| Formula | Case | Functional | Zero-point energy [eV] |
|---|---|---|---|
| gaseous MnCp(CO)2(NH3) | name: amminedicarbonyl(cyclopentadienyl)manganese | ωB97X-D3(BJ) | 3.878 |
| gaseous Sc(NEtMe)2(OH)⁺ | doublet, rearranged, cation of: bis(ethylmethylamido)(hydroxo)scandium | ωB97X-D3(BJ) | 6.332 |
| gaseous W(CO)5(py)⁻ | doublet, anion of: pentacarbonyl(pyridine)tungsten | ωB97X-D3(BJ) | 3.492 |
| gaseous Mg(OH)(dmap)⁺ | doublet, rearranged, cation of: (1-dimethylamino-2-propoxo)(hydroxo)magnesium | ωB97X-D3(BJ) | 5.011 |